First-principles data

r2SCAN run on Rb2V2OS2 (space group I4/mmm) finished: computed least direct gap = 1.09 eV
PBE run on Zr2FeNiGa2 (space group Pmn21) finished: density = 7.59 g/cm³, cohesive energy = 5.06 eV/atom, states at Fermi level = 0.76 per eV per atom
r2SCAN run on LaPaOF5 (space group Amm2) finished: volume = 13.1 Å³ per atom
r2SCAN run on Cu2Zn2Ga3P5 (space group I-4m2) finished: computed band gap = 0.00 eV